{"formula": "ScAl7N8", "sg": "Cm", "case": "C on N's site, an ordered alloy, on the 4b site with 3 Al + 1 Sc neighbours at a mean 1.91 Å", "xc": "DD-RSH-CAM", "distance from the C atom to its nearest neighbour, Al (charge 0) [Å]": 1.95, "displacement of the C atom from the lattice site (charge 0) [Å]": 0.08}